Within r2SCAN+rVV10, the Au(111)/B-ended aluminium diboride-structured ScB<sub>2</sub>(11−21) interface is found to have a work of separation W<sub>sep</sub> of 2.99 J m-2, an effective work of adhesion min(W<sub>sep</sub>, 2γ_metal) of 2.45 J m-2, a contact angle θ of 0 deg and an interfacial spacing d of 1.62 Å.

the Ag(111)/MnP-structured PtSi(011) interface was studied in r2SCAN+rVV10, where its work of separation W<sub>sep</sub> equals 2.12 J m-2, its effective work of adhesion min(W<sub>sep</sub>, 2γ_metal) equals 2.12 J m-2, its contact angle θ equals 45 deg and its interfacial spacing d equals 1.92 Å.

a HfN(100)/BaSi<sub>2</sub>O<sub>5</sub>(100) stack was studied in r2SCAN+rVV10 (remark: this method failed a lab check: work of separation), where its work of separation W<sub>sep</sub> equals 0.40 J m-2.

Within r2SCAN+rVV10, P4mm BaTiO3(110) on Pnma Sr2Sn(001) is found to have a work of separation W<sub>sep</sub> of 1.00 J m-2, a shortest interatomic distance across the interface of 2.39 Å and an interfacial dipole energy of 0.67 eV.

Within r2SCAN+rVV10, a HgCdO<sub>2</sub>(100)/Bi<sub>2</sub>Se<sub>3</sub>(0001) stack is found to have a work of separation W<sub>sep</sub> of 0.44 J m-2, a shortest interatomic distance across the interface of 2.91 Å and an interfacial dipole energy of 0.21 eV.

Within r2SCAN+rVV10, Pm-3m CuAu3(110) on Fm-3m SrF2(110) (remark: this method failed a lab check: work of separation) is found to have a work of separation W<sub>sep</sub> of 0.86 J m-2.

a cubic HfO<sub>2</sub>(111)/GeS(100) stack was studied in r2SCAN+rVV10, where its work of separation W<sub>sep</sub> equals 0.37 J m-2, its shortest interatomic distance across the interface equals 2.95 Å and its interfacial dipole energy equals 0.05 eV.

Within r2SCAN+rVV10, the Ga(010)/rhombohedral trifluoride-structured AlF<sub>3</sub>(11−20) interface (remark: this method failed a lab check: a work of adhesion's change between two substrates) is found to have a work of separation W<sub>sep</sub> of 0.35 J m-2, an effective work of adhesion min(W<sub>sep</sub>, 2γ_metal) of 0.35 J m-2 and a contact angle θ of 138 deg.

Within r2SCAN+rVV10, a Bi<sub>2</sub>Se<sub>3</sub>O<sub>10</sub>(11-1)/GeSb<sub>2</sub>Te<sub>4</sub>(0001) stack is found to have a work of separation W<sub>sep</sub> of 0.16 J m-2, a shortest interatomic distance across the interface of 2.92 Å and an interfacial dipole energy of -0.15 eV.

Within r2SCAN+rVV10, the Zr(0001)/rhombohedral trifluoride-structured AlF<sub>3</sub>(11−20) interface (remark: the interface didn't stay intact; this method failed its lab check) is found to have a work of separation W<sub>sep</sub> of 1.14 J m-2, an effective work of adhesion min(W<sub>sep</sub>, 2γ_metal) of 1.14 J m-2 and a contact angle θ of 115 deg.

Within r2SCAN+rVV10, the Cd(0001)/zircon-structured HfSiO<sub>4</sub>(101) interface (remark: this method failed a lab check: a work of adhesion's change between two substrates) is found to have a work of separation W<sub>sep</sub> of 0.81 J m-2 and an effective work of adhesion min(W<sub>sep</sub>, 2γ_metal) of 0.81 J m-2.

Within r2SCAN+rVV10, a CuBSe<sub>2</sub>(103)/CuGaS<sub>2</sub>(103) stack is found to have an ideal work of separation of 1.71 J m-2, a shortest interatomic distance across the interface of 1.93 Å and a dipole at the interface of -0.47 eV.